DFT results

Compound, Symmetry, System, Functional, Calculated band-gap energy [eV], expt.
SrSnZnSb2, "Cmc2_1, #36", -, optPBE-vdW, 0.0, -
Li2CaAg2As2, "R-3m, #166", +1.5% uniaxial deformation along [0001], mBEEF, 0.0, -
fluorite-type AuIn2, -, -, HSE, 0.0, "band gap 0 eV (a metal, no gap)"
Cu2BiMnSe4, "I-42m, #121", -, HSE, 0.0, -
CdAl4Se7, C2/c, -, evGW0@r2SCAN, 2.3, -
ScNi2Si3, "I4/mmm, #139", +1% uniaxial deformation along [100], N12, 0.0, -
SrZnSn, "P-6m2, #187", -, HSE03, 0.0, -
IrBiSe, P213, +0.8% uniaxial strain along [111], DD-r2SCANH, 1.0, -
LiH4PCO3, "P2_1/c, #14", -1.2% uniaxial deformation along [010], HSE06+D3(BJ), 7.7, -
Ta4MoIr3, "I4/mmm, #139", -, HSE, 0.0, -
YRu2Zn3, "P6/mmm, #191", -, r2SCAN+rVV10, 0.0, -
Be8HfSc3, "Fmmm, #69", -, HSE, 0.0, -
GaCdBi2, "Fm-3m, #225", -, HSE, 0.0, -
Zr2Cu2GeSiSb2, "P-4m2, #115", -, r2SCAN-L, 0.0, -
PdPtGe, P63mc, -2.4% biaxial strain in the (0001) plane, GGA-PBEsol, 0.0, -
HfZrTaS6, "Cm, #8", -, rVV10, 0.0, -
Fe5Ge7, "I4mm, #107", -, PBEsol+DMFT, 0.0, -
Rb2SiH6, "Fm-3m, #225", "(111) biaxial strain, ε∥ = -3%, ε⊥ = 0", vdW-DF2, 2.4, -
Hf6PtSn, "P-3, #147", -, r2SCAN-L, 0.0, -
YLu2Sc3Pd6, "Immm, #71", -0.5% uniaxial deformation along [001], HSE, 0.0, -
Ti4CN3, "Cmmm, #65", -, HSE, 0.0, -
Cs4RbCuSb2, R-3m, -, GGA-PBEsol, 0.7, -
Cs2Hg2Br2I3Cl, Pm, -1.6% uniaxial strain along [001], r2SCAN+D3(BJ), 2.5, -
LiBSe2, I-42d, -, HSE, 2.8, -
NiFe, "P4_2/mmc, #131", P42/mmc symmetry prior to optimization, HISS, 0.0, -
Pd6CoAl2, "Fmmm, #69", "(001) biaxial strain, ε∥ = +2%, ε⊥ = 0", PBEsol+DMFT, 0.0, -
C4H20B4Cl2N2O6, P-1, at 3 GPa, r2SCAN+D3(BJ), 4.2, -
Sn3Ge12Pb, P3m1, -, SCAN, 0.0, -
Rb2CuAuI6, "I4/mmm, #139", -, CAM-B3LYP, 3.7, -
C10H8Br2F2N2Pd, "P-1, #2", at 0.5 gigapascals, rVV10, 1.8, -
LiPt4PdSb, "P4/mmm, #123", -, HSE12s, 0.0, -
murdochite-type Mg6MnO8, -, +0.5% uniaxial deformation along [001], PBE0-1/3, 5.8, -